We ran GGA-PBEsol on a neutral magnesium-site vacancy in Al₇Ba₃Mg₂ in C2/m, no. 12 (36-atom cell) and found that its mean density of states in a window of roughly ±0.4 eV centred on EF is 0.472 states/eV per atom.
When a neutral helium interstitial defect in magnesium telluride in R3̄m, no. 166 (28-atom cell, Mg-rich) is calculated with r2SCAN+D3(BJ), the energy of formation is 0.30 eV.
We ran HSE on CaGe₂Pd₅Y in P4/mmm, no. 123 and found that its mean density of states in a window of roughly ±0.4 eV centred on EF is 0.388 states/eV per atom.
We ran GGA-PBEsol on ferrous niobate in C2/m, no. 12 and found that its shear modulus (VRH average) is 47.78 GPa, its Hill Young's modulus EH is 125.7 GPa, its largest local magnetic moment (spin contribution) is 3.333 μB, its ν (Hill average) is 0.316, its aggregate compressional wave velocity VP is 5.872 km/s and its vt (polycrystal) is 3.048 km/s. In the lab, FeNb2O6 (Pbcn) shows an ordered moment of 3.87 μB (for Fe, 4.2 K).
When an antimony atom occupying a zinc lattice site (site 3 of 3) in CdS₇Zn₆ in C2, no. 5 (1 in 12) is calculated with HSE (remark: doubtful: the run may have ended in a false, metastable or unconverged electronic or spin state), the theoretical largest gap near EF is 1.223 eV, the theoretical ε(lowest unoccupied) − ε(highest occupied) is 0.000 eV, the net spin magnetisation per cell is 0.000 μB and the largest local magnetic moment (spin contribution) is 0.000 μB.
When an iodine atom occupying a sulfur lattice site (next to 3 Bi) in Bi₃S₃SbTe₃ in Cm, no. 8 (1 in 9) is calculated with PET-OMat-S (machine-learned potential) (remark: doubtful: it includes the strain energy of another functional's geometry), the substitution energy is -0.25 eV.
When the (0001) facet of Au₃Cu₃Ga in P6₃/m, no. 176 (11.2 Å film) is calculated with PET-OMat-S (machine-learned potential), the E_surf is 0.87 J m⁻².
We ran r2SCAN+SOC on a neutral niobium-site vacancy (site 4 of 4) in AlC₂MoNb₂ in P3m1, no. 156 (48-atom cell, from the pure elements) (remark: doubtful: it includes the strain energy of another functional's geometry) and found that its energy of formation is 5.10 eV.